## AlMe2Cl adsorbed on amorphous SiO2 with 2.1 OSiMe3 and 2.1 OH per nm², coverage 0.69 per nm², intact
CCSD(T)-corrected RPA+rSE//r²SCAN+rVV10 results
remark: not checked against measurements; distant slab atoms move, so it may depend on the cell's size; one small patch, and a learned potential made the glass; counts from the monomer, though the vapour can be largely dimers; the surface is metastable, as it has a lower form
adsorption energy (negative if bound): -1.32 eV

## gas-phase reaction SeH(OSiMe3) → Se + SiMe3(OH)
transition-state theory on PBE0-D3(BJ) results
remark: not checked against measurements; the products need a change of spin
log10[k∞(200 °C)/s⁻¹]: -5.7
log10[k∞(300 °C)/s⁻¹]: -2.4
log10[k∞(400 °C)/s⁻¹]: -0.1